DFT results

- LiBaB9O15 (R3c): r²SCAN shifted to the HSE06 gap direct-transition absorption onset at α = 1 × 10⁴ cm⁻¹ 8.06 eV, computed absorption edge offset above Eg 0.62 eV, direct-transition absorption onset at α = 10 × 10⁴ cm⁻¹ 8.94 eV, coefficient of direct absorption for 589 nm light 0.00 per μm, photovoltaic efficiency limit of a 0.5 μm film from direct optical transitions 0.0 %
- CsScSnF6 (P3): r²SCAN shifted to the HSE06 gap direct-transition absorption onset at α = 1 × 10⁴ cm⁻¹ 6.09 eV, computed absorption edge offset above Eg 0.12 eV, direct-transition absorption onset at α = 10 × 10⁴ cm⁻¹ 6.11 eV, coefficient of direct absorption for 589 nm light 0.00 per μm, photovoltaic efficiency limit of a 0.5 μm film from direct optical transitions 0.0 %
- TlGd(CO3)2 (C2/c): r²SCAN shifted to the HSE06 gap direct-transition absorption onset at α = 1 × 10⁴ cm⁻¹ 6.11 eV, computed absorption edge offset above Eg 0.41 eV, direct-transition absorption onset at α = 10 × 10⁴ cm⁻¹ 6.87 eV, coefficient of direct absorption for 589 nm light 0.00 per μm, photovoltaic efficiency limit of a 0.5 μm film from direct optical transitions 0.0 %
- BaPtO3 (P63cm): r²SCAN shifted to the HSE06 gap direct-transition absorption onset at α = 1 × 10⁴ cm⁻¹ 4.04 eV, computed absorption edge offset above Eg 0.34 eV, direct-transition absorption onset at α = 10 × 10⁴ cm⁻¹ 4.52 eV, coefficient of direct absorption for 589 nm light 0.00 per μm, photovoltaic efficiency limit of a 0.5 μm film from direct optical transitions 0.1 %